O vacancy with added F near the interface of SiO$_2$ on the polar faces of 4H-SiC, in a-SiO$_2$ 2.6 Å from interface 1, the Si-face 4H-SiC(0001)/a-SiO$_2$ interface | r²SCAN (remark: one site in one model; shallow levels aren't counted; the passivant doesn't stay bonded at the defect; a nearby site is lower; a lower state of another sort isn't counted) | stable charge state q at E$_F$ = E$_V$ (4H-SiC) 1 e | lowest-formation-energy charge state at the 4H-SiC conduction band minimum -1 e